Computed values

[r2SCAN meta-GGA] Al2GaYO6 [R32], ordered, space group R32, 0% unlike pairs (remark: doubtful: it includes the strain energy of another functional's geometry): total energy with respect to the R32 configuration with 100% unlike-atom pairs = -76.36 meV atom⁻¹